{"formula": "AuAgIn₄", "sg": "#123", "xc": "DFT (r2SCAN)", "lowest q = 0 optical phonon frequency ν_opt (minus sign if imaginary) [1/cm]": 52.45}
{"formula": "Ta2W2Cu", "sg": "C2/m", "case": "on the lattice of Ta2W2Mo", "xc": "DFT (r2SCAN)", "lowest q = 0 optical phonon frequency ν_opt (minus sign if imaginary) [1/cm]": 68.17}
{"formula": "MgSn₂S₂Se", "sg": "#71", "xc": "PET-OMat-S (machine-learned potential)", "lowest q = 0 optical phonon frequency ν_opt (minus sign if imaginary) [1/cm]": -93.46}
{"formula": "Sc₂VC₂", "sg": "#15", "xc": "MACE-MPA-0 (machine-learned potential)", "lowest q = 0 optical phonon frequency ν_opt (minus sign if imaginary) [1/cm]": 125.6}